Hf at a Σ = 7 (321)[1̄11] symmetric tilt boundary in BCC Mo, most stable site, one solute atom per 0.93 nm² / DFT (r2SCAN) / smallest Hf-Mo spacing around the Hf solute: 2.79 Å / Bader charge of solute Hf: 1.28 e / V_Vor(Hf solute): 19.4 Å^3